crystal & space group & system & method & remark & lowest Γ-point phonon frequency excluding acoustic modes (imaginary reported as negative) [1/cm] \\
\hline
monoclinic intermetallic Au4Ag2Sn3 & C2/m & - & PET-OMAD-S (machine-learned potential) & - & 22.74 \\
tetragonal lithium copper chloride (Li2CuCl3) & I4/mmm & - & MACE-MPA-0 (machine-learned potential) & - & 33.50 \\
monoclinic barium gold bismuth sulfide (BaAuBiS3) & P21/m & - & MACE-MPA-0 (machine-learned potential) & - & 19.21 \\
orthorhombic intermetallic Ta5Nb4 & Fmmm & - & PBEsol & - & 87.27 \\
tetragonal Lu2PN2 & I4/mmm & - & PBEsol & - & 76.59 \\
orthorhombic CdHgSeTe & Pmm2 & - & PET-OMat-S (machine-learned potential) & - & 23.50 \\
tetragonal intermetallic Al5PtCo2 & I4/mmm & - & PBEsol & - & 59.67 \\
tetragonal intermetallic Ru2PtAl3 & P4/mmm & - & PBEsol & - & 89.56 \\
monoclinic cobalt copper indium antimonide (CoCuInSb) & P2/m & - & SevenNet-0 (machine-learned potential) & - & 43.03 \\
rhombohedral intermetallic La4Ag2CdGa & R-3m & - & PET-OMat-S (machine-learned potential) & - & 35.67 \\
orthorhombic HgGe2SnTe4 & Cmmm & - & PET-OMat-S (machine-learned potential) & - & -96.80 \\
monoclinic C8H2Cl4O4 & C2/m & at the lattice parameters of C8H2Br4O4 & SevenNet-0+D3(BJ) (machine-learned potential) & - & -43.89 \\
tetragonal intermetallic CoPt12Ni3 & P4/mmm & - & MACE-MPA-0 (machine-learned potential) & - & 46.71 \\
monoclinic intermetallic Ba5Hg & C2/m & - & PET-OMat-S (machine-learned potential) & - & 19.81 \\
tetragonal intermetallic Ti3Mo2Ru5 & P4/mmm & - & MACE-MPA-0 (machine-learned potential) & - & 33.35 \\
rhombohedral KAg2AsCl6 & R-3 & - & PET-MAD-S 1.6 (machine-learned potential) & - & 32.81 \\
LaPt2Zn2 & I4/mmm & - & HSE06 & - & 72.83 \\
trigonal Er2CF2 & P-3m1 & - & SevenNet-0 (machine-learned potential) & doubtful: it relaxed to a cell whose proportions differ from the given one's by over 8% & 78.90 \\
orthorhombic intermetallic Co3AgCu4 & Pmm2 & - & SevenNet-l3i5 (machine-learned potential) & - & 65.20 \\
Ba2SrMgS4 & P2/m & - & PET-MAD-S 1.6+D3(BJ) (machine-learned potential) & - & 31.42 \\
GeBi2Sb2S7 & P-3m1 & - & rVV10 & - & -61.50 \\
tetragonal intermetallic Ti8W & I4/mmm & - & r²SCAN & - & -106.1 \\
Zr4CoGa & P4/mcc & - & PET-OMat-S (machine-learned potential) & - & 81.87 \\
rhombohedral Ge13C3 & R3m & - & PET-MAD-S 1.6 (machine-learned potential) & - & 33.57 \\
rhombohedral strontium ruthenium platinum oxide (Sr8RuPtO12) & R-3 & - & MACE-MPA-0 (machine-learned potential) & - & 74.23 \\
orthorhombic vanadium molybdenum boride (VMoB) & Cmcm & - & PET-OMat-S (machine-learned potential) & - & 157.3 \\
tetragonal intermetallic NbCo3 & I4/mmm & - & PET-OMat-S (machine-learned potential) & - & 164.9 \\
tetragonal erbium palladium arsenide (ErPdAs2) & P4/nmm & - & PET-OMat-S (machine-learned potential) & not the ground state & 63.42 \\
orthorhombic GaAl3P2Sb2 & Amm2 & - & PBEsol & - & 46.34 \\
Ga3AuO6 & P-1 & - & MACE-MPA-0 (machine-learned potential) & - & 53.93 \\
rhombohedral intermetallic Al2Mo5 & R-3m & - & EAM (force field) & - & 147.5 \\
CsIO3 & R3m & -0.8% biaxial strain in the (0001) plane & PET-OMat-S (machine-learned potential) & - & 66.68 \\